According to DFT (LDA), Sr$_{2}$CuO$_{3}$ (Immm) has an electronic density of states near the Fermi level (within about 0.4 eV) of 0.125 states/eV per atom.
At the AM05 level, CaNbB4 (P6/mmm) shows an electronic density of states near the Fermi level (within about 0.4 eV) of 0.281 states/eV per atom.
At the DFT-PBEsol level, B$_{4}$Al$_{2}$PSb$_{5}$ (P3m1) shows an electronic density of states near the Fermi level (within about 0.4 eV) of 0.150 states/eV per atom, a G$_{VRH}$ of 50.39 GPa, an isotropic Young's modulus in the Voigt–Reuss–Hill (VRH) scheme of 126.6 GPa, an elastic stiffness c11 of 153.5 GPa, an elastic stiffness c12 of 51.75 GPa and an elastic stiffness c13 of 42.16 GPa.
At the DFT-r2SCAN level, NiAuIn$_{4}$ (P4/mmm) (remark: doubtful) shows an electronic density of states near the Fermi level (within about 0.4 eV) of 0.392 states/eV per atom.
At the rev-vdW-DF2 level, La$_{2}$Sc (Cmcm) shows an electronic density of states near the Fermi level (within about 0.4 eV) of 1.653 states/eV per atom.
At the DFT (LDA) level, BaZn2 (P6/mmm) shows an electronic density of states near the Fermi level (within about 0.4 eV) of 0.711 states/eV per atom.
According to HSE12, TaSTe (F-43m) has an electronic density of states near the Fermi level (within about 0.4 eV) of 0.491 states/eV per atom.
At the DFT-PBEsol level, In$_{2}$B$_{6}$N$_{5}$P$_{3}$ (P3m1) shows an electronic density of states near the Fermi level (within about 0.4 eV) of 0.069 states/eV per atom.